When the Al_Si–Sn_Si complex in alpha-quartz O2Si (charge 0, spin 1/2, about C1 symmetry, nucleus: Si with 4 O at 1.60 to 1.62 Å, 4.62 Å from the atom with the most spin) is calculated with PBEsol on HSE06 geometries (remark: HSE06, which gave the structure, may spread the hole too far; the isotropic part lacks core polarization), the A_iso(²⁹Si) is 0.73 MHz and the b(²⁹Si) (A∥ = a + 2b) is -0.09 MHz.
When the S_Si–F_i complex in diamond cubic Si (space group Fd-3m, cubic) (charge 0, spin 1/2, about Cs symmetry, nucleus: Si with 1 F at 1.62 Å and 3 Si at 2.32 to 2.33 Å, 4.42 Å from the atom with the most spin) is calculated with DFT-HSE06 (remark: probably depends on the cell's size; sensitive to the k-mesh; the isotropic part lacks core polarization), the A_iso(²⁹Si) is -18.6 MHz and the b(²⁹Si) (A∥ = a + 2b) is -1.58 MHz.
When the Al_Si–Si_C complex in 4H-CSi (4H polytype, charge 0, spin 1/2, on the quasi-cubic site of C and the quasi-cubic site of Si, about C3v symmetry, nucleus: Si with 4 C at 1.87 to 1.92 Å, 4.73 Å from the atom with the most spin, mean of 3 alike) is calculated with DFT-HSE06 (remark: the isotropic part lacks core polarization), the A_iso(²⁹Si) is -10.9 MHz and the b(²⁹Si) (A∥ = a + 2b) is -2.44 MHz.
We ran DD-PBE0 on HSE06 geometries on Al on Si's site next to interstitial H in ZrSiO4 (space group I41/amd) (charge +1, spin 1/2, about C1 symmetry, nucleus: Si with 4 O at 1.62 to 1.63 Å, 3.44 Å from the atom with the most spin) (remark: the isotropic part lacks core polarization) and found that its A_iso(²⁹Si) is 2.21 MHz and its b(²⁹Si) (A∥ = a + 2b) is -0.36 MHz.
We ran DFT-HSE06 on the point defect Re_Si in zinc-blende GeSi (an ordered alloy, charge +1, spin 1, about Td symmetry, nucleus: Si with 4 Ge at 2.40 Å, 7.85 Å from the atom with the most spin, mean of 12 alike) (remark: a mean over unlike nuclei or directions; the isotropic part lacks core polarization) and found that its A_iso(²⁹Si) is -0.53 MHz and its b(²⁹Si) (A∥ = a + 2b) is 0.09 MHz.
When the Li_Ga–Si_Ga complex in β-Ga2O3 (charge 0, spin 1/2, on the Ga site with 4 O at a mean 1.84 Å and the Ga site with 4 O at a mean 1.84 Å, about C1 symmetry, nucleus: Si with 4 O at 1.60 to 1.67 Å, part of the defect, 4.64 Å from the atom with the most spin) is calculated with DFT-HSE06 (remark: the isotropic part lacks core polarization), the A_iso(²⁹Si) is 0.08 MHz and the b(²⁹Si) (A∥ = a + 2b) is -0.13 MHz.
When Si on P's site in zinc-blende InP (space group F-43m) (charge 0, spin 1/2, about Cs symmetry, nucleus: Si with 4 In at 2.55 to 2.65 Å, part of the defect and with the most spin) is calculated with DD-PBE0 on HSE06 geometries (remark: sensitive to the k-mesh; the isotropic part lacks core polarization), the A_iso(²⁹Si) is -3.96 MHz and the b(²⁹Si) (A∥ = a + 2b) is -26.3 MHz.
We ran DFT-HSE06 on the point defect La_Hf in zircon-type HfO4Si (charge +1, spin 1, about C1 symmetry, nucleus: Si with 4 O at 1.60 to 1.65 Å, 1.65 Å from the atom with the most spin, mean of 2 alike) (remark: the defect's images may have set the spin's place; the isotropic part lacks core polarization) and found that its A_iso(²⁹Si) is 12.5 MHz and its b(²⁹Si) (A∥ = a + 2b) is -0.46 MHz.
When the point defect Ag_Si in beta-N4Si3 (charge +1, spin 2, about Cs symmetry, nucleus: Si with 4 N at 1.69 to 1.74 Å, 3.6 Å from the atom with the most spin, mean of 2 alike) is calculated with r2SCAN on HSE06 geometries (remark: the ground state is unsure; the isotropic part lacks core polarization), the A_iso(²⁹Si) is 5.60 MHz and the b(²⁹Si) (A∥ = a + 2b) is 0.20 MHz.
We ran DD-PBE0 on HSE06 geometries on the point defect Co_Si in sinoite (N2OSi2) (charge -2, spin 3/2, about C1 symmetry, nucleus: Si with 1 O at 1.64 Å and 3 N at 1.64 to 1.74 Å, 2.98 Å from the atom with the most spin) (remark: the isotropic part lacks core polarization) and found that its A_iso(²⁹Si) is -0.83 MHz and its b(²⁹Si) (A∥ = a + 2b) is -0.52 MHz.